At the PBE level, Na2Si2O5 in P4/mmm, #123 (+1% (100) biaxial strain, out-of-plane dimension fixed) shows a strain energy Es of 1.173 meV per atom and a half-trace of the in-plane stress tensor (compression negative) of 2.233 GPa.

According to PBEsol, Na2SiO3 in Cmc2_1, #36 (biaxial ε∥ = -1.2%, (010) plane) has a strain energy Es of 1.545 meV per atom and a half-trace of the in-plane stress tensor (compression negative) of -1.420 GPa.

According to GFN1-xTB (tight binding), HfTi3O8 in Cm (+2.4% biaxial strain in the (010) plane, other dimensions held) has a strain energy Es of 9.702 meV per atom and a half-trace of the in-plane stress tensor (compression negative) of 5.208 GPa.

At the PBEsol level, R8 Si (biaxial ε∥ = -2%, (0001) plane) shows a strain energy Es of 8.785 meV per atom and a half-trace of the in-plane stress tensor (compression negative) of -4.030 GPa.